DFT results

We ran scalar-relativistic r²SCAN on an isolated pair of neutral P and Y atoms (lowest electronic state found, relative to the separate atoms) (remark: not checked against measurements) and found that its interatomic potential at 0.5 Å is 1155.0 eV, its interatomic potential at 0.6 Å is 651.2 eV, its interatomic potential at 0.7 Å is 401.8 eV, its interatomic potential at 0.8 Å is 264.5 eV, its interatomic potential at 0.9 Å is 176.2 eV and its interatomic potential at 1 Å is 116.5 eV. When an isolated neutral B–Se atom pair (lowest-energy state found, with respect to the isolated atoms) is calculated with scalar-relativistic ωB97M-V (remark: not checked against measurements), the interatomic potential at 0.1 Å is 11782.1 eV, the interatomic potential at 0.125 Å is 8150.2 eV, the interatomic potential at 0.15 Å is 5881.2 eV, the interatomic potential at 0.2 Å is 3350.3 eV, the interatomic potential at 0.25 Å is 2106.1 eV and the interatomic potential at 0.3 Å is 1431.2 eV. We ran scalar-relativistic MP2 on an isolated neutral F–Pb atom pair (lowest-energy state found, with respect to the isolated atoms) (remark: not checked against measurements) and found that its interatomic potential at 0.35 Å is 3116.2 eV, its interatomic potential at 0.4 Å is 2188.9 eV, its interatomic potential at 0.45 Å is 1578.6 eV, its interatomic potential at 0.5 Å is 1157.0 eV, its interatomic potential at 0.6 Å is 645.9 eV and its interatomic potential at 0.7 Å is 377.6 eV. When an isolated neutral Cr–W atom pair (lowest-energy state found, with respect to the isolated atoms) is calculated with scalar-relativistic ωB97M-V (remark: not checked against measurements; lacks spin-orbit coupling, which matters here), the interatomic potential at 1.6 Å is 2.014 eV, the interatomic potential at 1.8 Å is -0.535 eV and the interatomic potential at 2 Å is -1.195 eV. When an isolated neutral H–Sr atom pair (lowest-energy state found, with respect to the isolated atoms) is calculated with scalar-relativistic Hartree-Fock (remark: not checked against measurements), the interatomic potential at 0.6 Å is 67.13 eV, the interatomic potential at 0.7 Å is 42.38 eV, the interatomic potential at 0.8 Å is 27.96 eV, the interatomic potential at 0.9 Å is 18.98 eV, the interatomic potential at 1 Å is 13.11 eV and the interatomic potential at 1.1 Å is 9.071 eV. We ran scalar-relativistic LDA on an isolated pair of neutral Cr and Br atoms (lowest electronic state found, relative to the separate atoms) (remark: not checked against measurements) and found that its interatomic potential at 0.25 Å is 8836.2 eV, its interatomic potential at 0.3 Å is 5780.3 eV, its interatomic potential at 0.35 Å is 3989.5 eV, its interatomic potential at 0.4 Å is 2709.8 eV, its interatomic potential at 0.45 Å is 1895.3 eV and its interatomic potential at 0.5 Å is 1370.2 eV. We ran scalar-relativistic MP2 on an isolated neutral Fe–Ru atom pair (lowest-energy state found, with respect to the isolated atoms) (remark: not checked against measurements; less sure, as one determinant describes the pair poorly) and found that its interatomic potential at 1 Å is 99.42 eV, its interatomic potential at 1.8 Å is -1.397 eV and its interatomic potential at 2 Å is -1.157 eV. When an isolated neutral Ga–Hf atom pair (lowest-energy state found, with respect to the isolated atoms) is calculated with scalar-relativistic LDA (remark: not checked against measurements), the interatomic potential at 0.8 Å is 439.5 eV and the interatomic potential at 0.9 Å is 264.4 eV.